When MgZnSi2As4 (space group I-4, no. 82) is calculated with r²SCAN, the vibrational free energy at 50 K is 41 meV/atom, the vibrational free energy at 100 K is 38 meV/atom, the vibrational free energy at 200 K is 22 meV/atom, the vibrational free energy at 298 K is -4 meV/atom, the vibrational free energy at 600 K is -123 meV/atom and the vibrational free energy at 1000 K is -339 meV/atom.
We ran r2SCAN+U on Li5CrCl8 (space group Cmmm, no. 65) and found that its vibrational free energy at 50 K is 37 meV/atom, its vibrational free energy at 100 K is 35 meV/atom, its vibrational free energy at 200 K is 19 meV/atom, its vibrational free energy at 298 K is -6 meV/atom, its vibrational free energy at 600 K is -126 meV/atom and its vibrational free energy at 1000 K is -344 meV/atom.
When K6CuSi2O8 (space group P-1, no. 2) is calculated with r²SCAN, the vibrational free energy at 50 K is 61 meV/atom, the vibrational free energy at 100 K is 58 meV/atom, the vibrational free energy at 200 K is 44 meV/atom, the vibrational free energy at 298 K is 23 meV/atom, the vibrational free energy at 600 K is -81 meV/atom and the vibrational free energy at 1000 K is -275 meV/atom.
We ran r²SCAN on AgPdF6 (space group P-1, no. 2) and found that its vibrational free energy at 50 K is 52 meV/atom, its vibrational free energy at 100 K is 49 meV/atom, its vibrational free energy at 200 K is 35 meV/atom, its vibrational free energy at 298 K is 13 meV/atom, its vibrational free energy at 600 K is -95 meV/atom and its vibrational free energy at 1000 K is -294 meV/atom.
We ran r2SCAN+rVV10 on Bi2In2Te5 (space group P-3m1, no. 164) and found that its vibrational free energy at 50 K is 13 meV/atom, its vibrational free energy at 100 K is 3 meV/atom, its vibrational free energy at 200 K is -33 meV/atom, its vibrational free energy at 298 K is -80 meV/atom, its vibrational free energy at 600 K is -270 meV/atom and its vibrational free energy at 1000 K is -583 meV/atom.
We ran r²SCAN on ZnInAlO4 (space group Cmcm) and found that its vibrational free energy at 50 K is 71 meV/atom, its vibrational free energy at 100 K is 70 meV/atom, its vibrational free energy at 200 K is 61 meV/atom, its vibrational free energy at 298 K is 46 meV/atom, its vibrational free energy at 600 K is -36 meV/atom and its vibrational free energy at 1000 K is -200 meV/atom.
We ran r²SCAN on δ-ZnAu2(CN)4 (space group C2/c, no. 15) and found that its vibrational free energy at 50 K is 91 meV/atom, its vibrational free energy at 100 K is 87 meV/atom, its vibrational free energy at 200 K is 70 meV/atom, its vibrational free energy at 298 K is 46 meV/atom, its vibrational free energy at 600 K is -64 meV/atom and its vibrational free energy at 1000 K is -260 meV/atom.
We ran r2SCAN+rVV10 on AgCuIn2Se4 (space group I-4, no. 82) and found that its vibrational free energy at 50 K is 23 meV/atom, its vibrational free energy at 100 K is 16 meV/atom, its vibrational free energy at 200 K is -11 meV/atom, its vibrational free energy at 298 K is -49 meV/atom, its vibrational free energy at 600 K is -209 meV/atom and its vibrational free energy at 1000 K is -481 meV/atom.
We ran r²SCAN on Ca9Sn3N2 (space group P-3m1) and found that its vibrational free energy at 50 K is 33 meV/atom, its vibrational free energy at 100 K is 29 meV/atom, its vibrational free energy at 200 K is 10 meV/atom, its vibrational free energy at 298 K is -20 meV/atom, its vibrational free energy at 600 K is -153 meV/atom and its vibrational free energy at 1000 K is -389 meV/atom.
We ran r²SCAN on joegoldsteinite (MnCr2S4) and found that its vibrational free energy at 50 K is 45 meV/atom, its vibrational free energy at 100 K is 44 meV/atom, its vibrational free energy at 200 K is 32 meV/atom, its vibrational free energy at 298 K is 11 meV/atom, its vibrational free energy at 600 K is -93 meV/atom and its vibrational free energy at 1000 K is -290 meV/atom.
When Mg4MnO5 (space group C2/m, no. 12) is calculated with r2SCAN+U, the vibrational free energy at 50 K is 69 meV/atom, the vibrational free energy at 100 K is 68 meV/atom, the vibrational free energy at 200 K is 63 meV/atom, the vibrational free energy at 298 K is 51 meV/atom, the vibrational free energy at 600 K is -23 meV/atom and the vibrational free energy at 1000 K is -176 meV/atom.
We ran r²SCAN on GdFeO3-type BiRhO3 and found that its vibrational free energy at 50 K is 56 meV/atom, its vibrational free energy at 100 K is 53 meV/atom, its vibrational free energy at 200 K is 41 meV/atom, its vibrational free energy at 298 K is 21 meV/atom, its vibrational free energy at 600 K is -80 meV/atom and its vibrational free energy at 1000 K is -270 meV/atom.
When La3Os2O10 (space group C2/m, no. 12) is calculated with r²SCAN, the vibrational free energy at 50 K is 62 meV/atom, the vibrational free energy at 100 K is 60 meV/atom, the vibrational free energy at 200 K is 49 meV/atom, the vibrational free energy at 298 K is 30 meV/atom, the vibrational free energy at 600 K is -63 meV/atom and the vibrational free energy at 1000 K is -243 meV/atom.
We ran r2SCAN+rVV10 on KEu2I5 (space group P21/c, no. 14) and found that its vibrational free energy at 50 K is 11 meV/atom, its vibrational free energy at 100 K is 1 meV/atom, its vibrational free energy at 200 K is -36 meV/atom, its vibrational free energy at 298 K is -85 meV/atom, its vibrational free energy at 600 K is -281 meV/atom and its vibrational free energy at 1000 K is -601 meV/atom.
When ZnPtF6 (space group R-3, no. 148) is calculated with r²SCAN, the vibrational free energy at 50 K is 55 meV/atom, the vibrational free energy at 100 K is 53 meV/atom, the vibrational free energy at 200 K is 41 meV/atom, the vibrational free energy at 298 K is 21 meV/atom, the vibrational free energy at 600 K is -80 meV/atom and the vibrational free energy at 1000 K is -270 meV/atom.
We ran r2SCAN+U on hexagonal CePO4 and found that its vibrational free energy at 50 K is 84 meV/atom, its vibrational free energy at 100 K is 83 meV/atom, its vibrational free energy at 200 K is 73 meV/atom, its vibrational free energy at 298 K is 57 meV/atom, its vibrational free energy at 600 K is -26 meV/atom and its vibrational free energy at 1000 K is -187 meV/atom.
When La3BeInS7 (space group P63, no. 173) is calculated with r²SCAN, the vibrational free energy at 50 K is 37 meV/atom, the vibrational free energy at 100 K is 33 meV/atom, the vibrational free energy at 200 K is 16 meV/atom, the vibrational free energy at 298 K is -12 meV/atom, the vibrational free energy at 600 K is -138 meV/atom and the vibrational free energy at 1000 K is -364 meV/atom.
We ran r²SCAN on Ta4AlC3 (space group P63/mmc, no. 194) and found that its vibrational free energy at 50 K is 64 meV/atom, its vibrational free energy at 100 K is 62 meV/atom, its vibrational free energy at 200 K is 50 meV/atom, its vibrational free energy at 298 K is 31 meV/atom, its vibrational free energy at 600 K is -63 meV/atom and its vibrational free energy at 1000 K is -244 meV/atom.
We ran r²SCAN on CuHg2BS4 (space group I-4, no. 82) and found that its vibrational free energy at 50 K is 42 meV/atom, its vibrational free energy at 100 K is 37 meV/atom, its vibrational free energy at 200 K is 17 meV/atom, its vibrational free energy at 298 K is -12 meV/atom, its vibrational free energy at 600 K is -142 meV/atom and its vibrational free energy at 1000 K is -373 meV/atom.
When gamma′-Fe4N (space group Pm-3m, no. 221) is calculated with r²SCAN, the vibrational free energy at 50 K is 52 meV/atom, the vibrational free energy at 100 K is 49 meV/atom, the vibrational free energy at 200 K is 36 meV/atom, the vibrational free energy at 298 K is 13 meV/atom, the vibrational free energy at 600 K is -94 meV/atom and the vibrational free energy at 1000 K is -294 meV/atom.
When Pr2TiO5 (space group Pnma) is calculated with r²SCAN, the vibrational free energy at 50 K is 62 meV/atom, the vibrational free energy at 100 K is 60 meV/atom, the vibrational free energy at 200 K is 50 meV/atom, the vibrational free energy at 298 K is 32 meV/atom, the vibrational free energy at 600 K is -59 meV/atom and the vibrational free energy at 1000 K is -236 meV/atom.
When BiInS2 (space group R-3m, no. 166) is calculated with r2SCAN+rVV10, the vibrational free energy at 50 K is 20 meV/atom, the vibrational free energy at 100 K is 12 meV/atom, the vibrational free energy at 200 K is -16 meV/atom, the vibrational free energy at 298 K is -56 meV/atom, the vibrational free energy at 600 K is -224 meV/atom and the vibrational free energy at 1000 K is -506 meV/atom.
When Y3In3HfSe8 (space group R-3m, no. 166) is calculated with r2SCAN+rVV10, the vibrational free energy at 50 K is 20 meV/atom, the vibrational free energy at 100 K is 14 meV/atom, the vibrational free energy at 200 K is -14 meV/atom, the vibrational free energy at 298 K is -53 meV/atom, the vibrational free energy at 600 K is -216 meV/atom and the vibrational free energy at 1000 K is -493 meV/atom.
We ran r²SCAN on SrMg2(PO4)2 (space group P-3) and found that its vibrational free energy at 50 K is 88 meV/atom, its vibrational free energy at 100 K is 86 meV/atom, its vibrational free energy at 200 K is 77 meV/atom, its vibrational free energy at 298 K is 61 meV/atom, its vibrational free energy at 600 K is -19 meV/atom and its vibrational free energy at 1000 K is -176 meV/atom.